Computed values

HSE06 predicts that monoclinic Cu$_{2}$CdGeTe$_{2}$S$_{2}$ (C2) has a magnetic moment of 0.00 μB/atom.

r2SCAN+rVV10 predicts that orthorhombic sodium phosphide NaP$_{5}$ (Pnma) has a magnetic moment of 0.00 μB/atom.

PBEsol predicts that Y2Co2Al (Immm) has a magnetic moment of 0.00 μB/atom.

HSE06 predicts that Pb2LuTaO6 (I4/m) has a magnetic moment of 0.00 μB/atom.

r2SCAN+rVV10 gives hexagonal scandium cadmium telluride Sc$_{6}$CdTe$_{2}$ (P$\bar{6}$2m) a magnetic moment of 0.00 μB/atom.

r²SCAN gives TlHf2N (#194) a magnetic moment of 0.00 μB/atom.

r2SCAN+rVV10 gives Pb3Tb14Se24 (C2) (remark: 4f moments left out) a magnetic moment of 0.00 μB/atom.

r2SCAN+rVV10 predicts that MoTeSe (P-3m1) has a magnetic moment of 0.00 μB/atom.

r²SCAN gives tetragonal iron germanide Fe$_{7}$Ge (I4/mmm) a magnetic moment of 2.32 μB/atom.

r²SCAN predicts that V2O3(SeO4)2 (C2/c) has a magnetic moment of 0.00 μB/atom.

r²SCAN gives cubic intermetallic LiAu$_{3}$Ga (P2$_{1}$3) a magnetic moment of 0.00 μB/atom.

r²SCAN predicts that tetragonal intermetallic Ca$_{2}$PuRu$_{2}$ (I4/mmm) has a magnetic moment of 0.67 μB/atom.

r2SCAN+rVV10 predicts that spinel CuRh$_{2}$S$_{4}$ (Fd$\bar{3}$m) has a magnetic moment of 0.00 μB/atom.

r²SCAN predicts that monoclinic iron cobalt boride FeCoB$_{2}$ (P2$_{1}$/m) has a magnetic moment of 0.00 μB/atom.

r²SCAN gives Sc3RhO6 (R-3) a magnetic moment of 0.00 μB/atom.

r2SCAN+rVV10 gives rhombohedral copper tin sulfide Cu$_{3}$Sn$_{3}$S$_{8}$ (R$\bar{3}$m) a magnetic moment of 0.07 μB/atom.

r²SCAN predicts that orthorhombic intermetallic Ba$_{3}$Pd$_{2}$Zn (Pnma) has a magnetic moment of 0.00 μB/atom.

r²SCAN gives Zr6ON2 (P42/mnm) a magnetic moment of 0.00 μB/atom.

r²SCAN gives tetragonal lanthanum palladium antimonide LaPd$_{4}$Sb$_{2}$ (P4$_{2}$/mnm) a magnetic moment of 0.00 μB/atom.

r2SCAN+rVV10 gives HoBiS3 (R3c) (remark: 4f moments left out) a magnetic moment of 0.00 μB/atom.

r²SCAN gives monoclinic zirconium tantalum carbide Zr$_{4}$Ta$_{2}$C$_{5}$ (C2/m) a magnetic moment of 0.00 μB/atom.

PBEsol gives hexagonal intermetallic Hf$_{6}$FeGa$_{2}$ (P$\bar{6}$2m) a magnetic moment of 0.00 μB/atom.

r²SCAN predicts that cubic intermetallic Gd$_{3}$Ni$_{6}$In$_{2}$ (Im$\bar{3}$m) (remark: the magnetic order is undecided) has a magnetic moment of 2.01 μB/atom.

r2SCAN+rVV10 gives monoclinic magnesium mercury telluride MgHg$_{2}$Te$_{3}$ (Cc) a magnetic moment of 0.00 μB/atom.